formula & system & functional & remark & result \\
\hline
the reaction MoO2Br2* + SiH3* → MoO2Br* + SiH3Br* on Mo/Si-terminated tetragonal MoSi2(110) & - & harmonic transition-state theory on optB88-vdW//rev-vdW-DF2 & the same calculation in rev-vdW-DF2 missed its lab check on barriers; close to its periodic image, so may depend on the cell's size & log10 of the forward rate coefficient in s⁻¹ per surface site at 200 °C, for unit coverages of the reactants 6.1; log10 of the forward rate coefficient in s⁻¹ per surface site at 300 °C, for unit coverages of the reactants 7.4; log10 of the forward rate coefficient in s⁻¹ per surface site at 400 °C, for unit coverages of the reactants 8.3; base-10 logarithm of the per-site reverse rate constant in s⁻¹ at 300 °C and unit coverages 8.5 \\
RhH(CO)4(ads) → RhH(CO)3(ads) + CO(ads) on H-covered Rh(111), initial H coverage 9.9 atoms nm⁻² & 1.01 nm² cell & harmonic transition-state theory on rev-vdW-DF2 & this method missed its lab check on clean surfaces' barriers; an adsorbed state may be short-lived; it may split as it lands; may be too fast, as any rise to the separated fragments isn't counted & lg(k_fwd/s⁻¹) at 200 °C 12.4; lg(k_fwd/s⁻¹) at 300 °C 12.5; lg(k_fwd/s⁻¹) at 400 °C 12.5 \\
Si3H8* ⟶ SiH3SiHSiH3* + H* on a 8.9 nm⁻² Cl-precovered, Si-terminated IrSi(011) surface (b < a < c) & 1.57 nm² cell & harmonic transition-state theory on r²SCAN+rVV10//rev-vdW-DF2 & the same calculation in rev-vdW-DF2 missed its lab check on clean surfaces' barriers & lg(k_fwd/s⁻¹) at 200 °C 3.3; lg(k_fwd/s⁻¹) at 300 °C 4.4; lg(k_fwd/s⁻¹) at 400 °C 5.2 \\
CH3CH(CH3)OH* → CH3CH(CH2)OH* + H* on ethylbenzene-precovered Ru(0001) (1.3 molecules/nm²) & 1.59 nm² cell, PhEt: ethylbenzene & harmonic transition-state theory on optB88-vdW//rev-vdW-DF2 & the same calculation in rev-vdW-DF2 missed its lab check on clean surfaces' barriers; may be too fast, as any rise to the separated fragments isn't counted & lg(k_fwd/s⁻¹) at 200 °C 4.7; lg(k_fwd/s⁻¹) at 300 °C 6.1; lg(k_fwd/s⁻¹) at 400 °C 7.0 \\
reaction Hf(cyclo[CCHCHCHCH])(NH)* → Hf(NH)* + cyclo[CCHCHCHCH]* on Hf/N-terminated HfN(100) & - & harmonic transition-state theory on optB88-vdW//rev-vdW-DF2 & the same calculation in rev-vdW-DF2 missed its lab check on barriers; a much lower path may exist; DFT didn't follow the whole path; the saddle is mainly another motion than the bond's breaking & lg(k_fwd/s⁻¹) at 200 °C -9.0; lg(k_fwd/s⁻¹) at 300 °C -5.3; lg(k_fwd/s⁻¹) at 400 °C -2.6; base-10 logarithm of the per-site reverse rate constant in s⁻¹ at 300 °C and unit coverages 5.4 \\
surface reaction Al(CH3)3* + RuCl2(CO)3* ⟶ Al(CH3)3Cl* + RuCl(CO)3* on the Al/Ru-terminated RuAl(110) slab & - & harmonic transition-state theory on RPBE//rev-vdW-DF2 & only an estimate, as no saddle converged & log10 of the forward rate coefficient in s⁻¹ per surface site at 200 °C, for unit coverages of the reactants -23.5; log10 of the forward rate coefficient in s⁻¹ per surface site at 300 °C, for unit coverages of the reactants -17.0; log10 of the forward rate coefficient in s⁻¹ per surface site at 400 °C, for unit coverages of the reactants -12.4; base-10 logarithm of the per-site reverse rate constant in s⁻¹ at 300 °C and unit coverages -15.5 \\
loss of one H atom from adsorbed CH3NC(CH3)NC to the Co(0001) surface, leaving CH2NC(CH3)NC* and H* & - & harmonic transition-state theory on r²SCAN+rVV10//rev-vdW-DF2 & the same calculation in rev-vdW-DF2 missed its lab check on barriers & lg(k_fwd/s⁻¹) at 200 °C 5.4; lg(k_fwd/s⁻¹) at 300 °C 6.6; lg(k_fwd/s⁻¹) at 400 °C 7.5; base-10 logarithm of the per-site reverse rate constant in s⁻¹ at 300 °C and unit coverages 4.3 \\
the reaction SiI2OCH3* → SiIOCH3* + I* on Si-terminated HfSi(210) (axes b < c < a) & - & harmonic transition-state theory on rev-vdW-DF2 & this method missed its lab check on barriers & lg(k_fwd/s⁻¹) at 200 °C 12.5; lg(k_fwd/s⁻¹) at 300 °C 12.7; lg(k_fwd/s⁻¹) at 400 °C 12.8; base-10 logarithm of the per-site reverse rate constant in s⁻¹ at 300 °C and unit coverages 10.0 \\
reaction Al(CH3CH(CH2)CH3)* → Al* + CH3CH(CH2)CH3* on Al/Cu-terminated θ-CuAl2(101) & - & harmonic transition-state theory on rev-vdW-DF2 & this method missed its lab check on barriers & lg(k_fwd/s⁻¹) at 200 °C 4.5; lg(k_fwd/s⁻¹) at 300 °C 5.9; lg(k_fwd/s⁻¹) at 400 °C 6.9; base-10 logarithm of the per-site reverse rate constant in s⁻¹ at 300 °C and unit coverages 6.6 \\
the reaction CoCl2* + SiH3* → CoCl* + SiH3Cl* on Co/Si-terminated CoSi2(110) & - & harmonic transition-state theory on r²SCAN+rVV10//rev-vdW-DF2 & the same calculation in rev-vdW-DF2 missed its lab check on barriers; further bonds break past the saddle & log10 of the forward rate coefficient in s⁻¹ per surface site at 200 °C, for unit coverages of the reactants 4.0; log10 of the forward rate coefficient in s⁻¹ per surface site at 300 °C, for unit coverages of the reactants 5.6; log10 of the forward rate coefficient in s⁻¹ per surface site at 400 °C, for unit coverages of the reactants 6.7; base-10 logarithm of the per-site reverse rate constant in s⁻¹ at 300 °C and unit coverages 5.3 \\
(C5H5)Al(N(CH3)2)(a) → Al(N(CH3)2)(a) + C5H5(a) over Al/Ir-terminated IrAl(110) & - & harmonic transition-state theory on RPBE//rev-vdW-DF2 & an adsorbate's ring lies on the surface, and has nearly left its metal & lg(k_fwd/s⁻¹) at 200 °C 10.7; lg(k_fwd/s⁻¹) at 300 °C 11.2; lg(k_fwd/s⁻¹) at 400 °C 11.6 \\
the reaction acac* → CH3C(O)CHC(CH2)O* + H* on Al/Cu-terminated η2-CuAl(001) (axes b < c < a) & acac: acetylacetonate & harmonic transition-state theory on optB88-vdW//rev-vdW-DF2 & the same calculation in rev-vdW-DF2 missed its lab check on barriers & lg(k_fwd/s⁻¹) at 200 °C 5.5; lg(k_fwd/s⁻¹) at 300 °C 6.5; lg(k_fwd/s⁻¹) at 400 °C 7.2; base-10 logarithm of the per-site reverse rate constant in s⁻¹ at 300 °C and unit coverages 2.4 \\